Computed values

Q: What does rev-vdW-DF2 give for the reaction 1/2 [RuF5]2(g) + 5/8 Si2H6(g) → Ru(s) + 5/4 SiF4(g) + 15/8 H2(g) (remark: this method missed its lab check, putting depositions too far uphill)?
A: The reaction energy without zero-point or thermal corrections is -9.98 eV, the free energy of reaction, ΔGr, at 200 °C and a partial pressure of 1 bar for each gas is -11.07 eV, the free energy of reaction, ΔGr, at 300 °C and a partial pressure of 1 bar for each gas is -11.28 eV and the free energy of reaction, ΔGr, at 400 °C and a partial pressure of 1 bar for each gas is -11.49 eV.

Task: estimate the r²SCAN+rVV10 on r²SCAN geometries result for the recoil ejection of SiBr from the surface of Si(111), with one H on each top Si atom, then modified (H replaced by Br: 5.2 per nm²) (kick along the outward normal to the group SiBr as a whole, which has 3 Si-Si bonds to the surface and whose Si lies 2.23 Å below the highest atom, 1.15 nm² cell at 0 K) (remark: the same calculation in r2SCAN missed its lab check on differences between elements' cohesive energies).
Answer: unrelaxed removal energy of neutral SiBr (all atoms fixed) 6.46 eV